* Gd₂PtHfO₄ [P4/mmm]: GGA-PBE density 10.28 g/cm³, energy above competing phases 213 meV/atom, cohesive energy 6.79 eV/atom, states at Fermi level 0.01 per eV per atom